Computed values

crystal; symmetry; functional; formation energy [eV per atom]
LiTiF₄; I4₁/a, #88; r²SCAN; -3.5
NaCu₂O₂; Pnma, #62; r²SCAN; -1.0
HfMn₆GaGe₅; P6mm, #183; r²SCAN; -0.2
Rh8Pd5Te5; I4/m; r²SCAN; -0.2